orthorhombic lead(II) metavanadate (space group No. 21); DFT (PBEsol); volume 14.6 Å³/atom
tetragonal CaFe<sub>2</sub>S<sub>4</sub> (space group No. 87); GW (G0W0 from r2SCAN); computed band gap 2.62 eV
hexagonal Y<sub>3</sub>Sc<sub>3</sub>PtSi<sub>2</sub> (space group No. 189); DFT (PBEsol); computed band gap 0.00 eV
tetragonal Zn<sub>4</sub>As<sub>2</sub>IBr (space group No. 82), under biaxial strain of -0.8% in the (100) plane; GW (G0W0 from HSE06); computed smallest direct gap 2.617 eV
Hg4SSe2Te (space group Cmmm); DFT (PBEsol); elastic Debye temperature 165.8 K
tetragonal B<sub>3</sub>As<sub>2</sub>Sb (space group No. 119), +2% (001) biaxial strain, out-of-plane dimension fixed; PET-OMAD-S (machine-learned potential); energy relative to the unstrained cell 10.14 meV/atom; mean in-plane stress, positive in tension 5.204 GPa
MoN2 (space group P6422); MACE-MPA-0 (machine-learned potential); formation energy -0.01 eV/atom
RbAu3S2 (space group P-3m1); WC; hole mass (harmonic mean over directions) 0.554 m_e
hexagonal ZrRuZn (space group No. 189); DFT (PBEsol); resistivity at 300 K 91.8 μΩ cm
rhombohedral Ga<sub>2</sub>In<sub>5</sub>As<sub>2</sub>Sb<sub>5</sub> (space group No. 160); DFT (PBEsol); formation energy -0.10 eV/atom
D022 tantalum trialuminide, under biaxial strain of -1% in the (001) plane; EAM (force field); lowest optical phonon at the zone centre (negative if imaginary) 105.5 cm⁻¹
trigonal CaMg<sub>2</sub>Bi<sub>2</sub> (space group No. 164), under biaxial strain of +1.5% in the (0001) plane; r2SCAN meta-GGA; energy relative to the unstrained cell 3.662 meV/atom; mean in-plane stress, positive in tension 1.289 GPa